Calculated properties

When Rb4RuO4 (C2/m) (shear strain of +3.38% between the [100] and [010] directions) is calculated with DFT-PBEsol, the net magnetic moment μ is 0.2 μB/atom.
We ran DFT-PBEsol on TiRuNiAl (F-43m) (with the lattice vectors of TiRuRhAl) and found that its net magnetic moment μ is 0.0 μB/atom.